formula & symmetry & system & method & remark & result \\
\hline
Zn$_{3}$Mg$_{2}$O$_{5}$ & R-3m & P = 6 GPa & DFT-PBE & - & hole mass (harmonic mean over directions) 1.201 m_e \\
BiNa$_{2}$SbO$_{6}$ & R3 & biaxially strained by -0.5% in the (0001) plane & SCAN & doubtful & hole mass (harmonic mean over directions) 6.725 m_e \\
Hf$_{2}$SrBaO$_{6}$ & P4/mmm & - & mBJ & doubtful & hole mass (harmonic mean over directions) 1.496 m_e \\
PbLaScO4 & I4mm & -1.5% uniaxial strain along [001] & DFT-PBE & doubtful & hole mass (harmonic mean over directions) 1.039 m_e \\
InAl2Sb3 & P3m1 & - & DFT-PBE & - & hole mass (harmonic mean over directions) 0.118 m_e; shear modulus (Hill average) 25.81 GPa; Young's modulus (Hill average) 64.99 GPa; elastic constant C11 83.27 GPa; elastic constant C12 27.75 GPa \\
VLiK$_{2}$S$_{4}$ & Fddd & biaxially strained by -1% in the (001) plane & DFT-PBEsol & - & hole mass (harmonic mean over directions) 1.740 m_e; energy relative to the unstrained cell 0.873 meV/atom; mean in-plane stress, positive in tension -0.401 GPa \\
Ir$_{2}$MgO$_{4}$ & Fd-3m & biaxially strained by +2% in the (001) plane & DFT-PBEsol & doubtful & hole mass (harmonic mean over directions) 4.180 m_e \\
GeSn$_{3}$O$_{4}$ & Cm & - & DFT-PBE & - & hole mass (harmonic mean over directions) 0.913 m_e \\
HfGeO$_{4}$ & Cmmm & - & PBE+U & - & hole mass (harmonic mean over directions) 1.733 m_e \\
Ga3AlN4 & Cm & on the lattice of In3AlN4 & DFT-PBEsol & - & hole mass (harmonic mean over directions) 0.237 m_e \\
Ga$_{2}$Al$_{2}$P$_{3}$As & Pm & P = 0.5 GPa & DFT-PBEsol & - & hole mass (harmonic mean over directions) 0.300 m_e \\
ScIn$_{3}$O$_{6}$ & R3 & - & mBJ & doubtful & hole mass (harmonic mean over directions) 2.371 m_e \\